Simulation summary

* bare Si(001)-2×1 in a supercell containing four dimers, neutral Bi atom on Si's site, 1.18 nm² surface cell: r2SCAN+rVV10 (remark: includes a rearrangement of the surface) mean Bi–host bond length in the third atomic layer (under a dimer row) 2.83 Å, average Bi–host bond length, fourth atomic layer, beneath a dimer row 2.64 Å